Ga vacancy with added 2 H near the interface of Al2O3 on As-terminated In0.5Ga0.5As(001), 5.4 Å into the In0.5Ga0.5As from interface 1, the upper As-terminated (001) face of In0.5Ga0.5As against Al2O3
functional: TASK
remark: one site in one model; one charge is only metastable; the same calculation in HSE06 missed its lab check
trap energy ET − EV for the +1/0 transition, with respect to the In₀.₅Ga₀.₅As valence band: -0.24 eV
trap energy ET − EV for the +1/-1 transition, with respect to the In₀.₅Ga₀.₅As valence band: -0.16 eV
trap energy ET − EV for the 0/-1 transition, with respect to the In₀.₅Ga₀.₅As valence band: -0.09 eV